ordered CdS₀.₅Se₀.₅ in P3m1 | SevenNet-0 (machine-learned potential) | C44: 12.81 GPa
Pt₃Ge in Pm3̄m, in the Pt₃Sn lattice | r²SCAN | C44: 34.07 GPa | Voigt-Reuss-Hill Poisson ratio ν_VRH: 0.399 | longitudinal sound speed in the polycrystalline material: 3.453 km/s | transverse wave speed cT in a polycrystalline solid: 1.417 km/s | Debye temperature from elastic constants: 188.2 K
KAsTe₂ in P4/mbm | PET-MAD-S 1.6 (machine-learned potential) | C44: 6.89 GPa | Voigt-Reuss-Hill Poisson ratio ν_VRH: 0.285 | longitudinal sound speed in the polycrystalline material: 2.495 km/s | transverse wave speed cT in a polycrystalline solid: 1.369 km/s | Debye temperature from elastic constants: 139.9 K
In₇GaAsSb₇ in R3m | PET-OMat-S (machine-learned potential) | C44: 14.70 GPa | Voigt-Reuss-Hill Poisson ratio ν_VRH: 0.308 | theoretical Vickers hardness (Hv, empirical model): 2.583 GPa | longitudinal sound speed in the polycrystalline material: 3.392 km/s | transverse wave speed cT in a polycrystalline solid: 1.787 km/s | Debye temperature from elastic constants: 182.1 K
RbLuAsI in R3m | MACE-MPA-0 (machine-learned potential) | C44: 3.19 GPa | Voigt-Reuss-Hill Poisson ratio ν_VRH: 0.321 | longitudinal sound speed in the polycrystalline material: 2.109 km/s | transverse wave speed cT in a polycrystalline solid: 1.083 km/s | Debye temperature from elastic constants: 110.8 K
Ga₂AlP₂Sb in P3m1 | PBEsol | C44: 34.98 GPa | Voigt-Reuss-Hill Poisson ratio ν_VRH: 0.268 | theoretical Vickers hardness (Hv, empirical model): 5.808 GPa | longitudinal sound speed in the polycrystalline material: 5.391 km/s | transverse wave speed cT in a polycrystalline solid: 3.035 km/s | Debye temperature from elastic constants: 352.4 K
Ni₂ZrTiO₆ in R3 | SevenNet-l3i5 (machine-learned potential) | C44: 58.43 GPa | Voigt-Reuss-Hill Poisson ratio ν_VRH: 0.334 | longitudinal sound speed in the polycrystalline material: 6.780 km/s | transverse wave speed cT in a polycrystalline solid: 3.385 km/s | Debye temperature from elastic constants: 507.7 K
Hf3Si3N8 in R3 | PET-MAD-S 1.6+D3(BJ) (machine-learned potential) | C44: 78.72 GPa | Voigt-Reuss-Hill Poisson ratio ν_VRH: 0.273 | longitudinal sound speed in the polycrystalline material: 5.996 km/s | transverse wave speed cT in a polycrystalline solid: 3.352 km/s | Debye temperature from elastic constants: 493.1 K
Ca₆N₂PAs in P4/mmm | PET-OMat-S (machine-learned potential) | C44: 48.71 GPa
ordered ZnS₀.₅Te₀.₅ in P3m1 | PET-OMAD-S (machine-learned potential) | C44: 19.85 GPa | Voigt-Reuss-Hill Poisson ratio ν_VRH: 0.306 | longitudinal sound speed in the polycrystalline material: 4.282 km/s | transverse wave speed cT in a polycrystalline solid: 2.264 km/s | Debye temperature from elastic constants: 263.0 K
ZnHgSeTe in P3m1 | PBEsol | C44: 15.09 GPa | Voigt-Reuss-Hill Poisson ratio ν_VRH: 0.340 | longitudinal sound speed in the polycrystalline material: 3.291 km/s | transverse wave speed cT in a polycrystalline solid: 1.619 km/s | Debye temperature from elastic constants: 177.4 K
YSc₃Al₃N₇ in R3m | PET-OMAD-S (machine-learned potential) | C44: 134.3 GPa | Voigt-Reuss-Hill Poisson ratio ν_VRH: 0.213 | longitudinal sound speed in the polycrystalline material: 9.375 km/s | transverse wave speed cT in a polycrystalline solid: 5.664 km/s | Debye temperature from elastic constants: 855.5 K
LuPtIn₂ in P4/mmm | PET-OMat-S (machine-learned potential) | C44: 37.17 GPa | Voigt-Reuss-Hill Poisson ratio ν_VRH: 0.347
CuZnO2 in P3m1 | MACE-MPA-0 (machine-learned potential) | C44: 20.49 GPa | Voigt-Reuss-Hill Poisson ratio ν_VRH: 0.413 | longitudinal sound speed in the polycrystalline material: 5.325 km/s | transverse wave speed cT in a polycrystalline solid: 2.045 km/s | Debye temperature from elastic constants: 301.0 K
MnNi4 in I4/mmm | PET-OMat-S (machine-learned potential) | C44: 132.7 GPa | Voigt-Reuss-Hill Poisson ratio ν_VRH: 0.181 | longitudinal sound speed in the polycrystalline material: 5.192 km/s | transverse wave speed cT in a polycrystalline solid: 3.241 km/s | Debye temperature from elastic constants: 481.0 K
Ba₂Ag₂CS in P6̄m2 | PET-MAD-S 1.6 (machine-learned potential) | C44: 13.79 GPa | Voigt-Reuss-Hill Poisson ratio ν_VRH: 0.347 | longitudinal sound speed in the polycrystalline material: 2.923 km/s | transverse wave speed cT in a polycrystalline solid: 1.415 km/s | Debye temperature from elastic constants: 163.8 K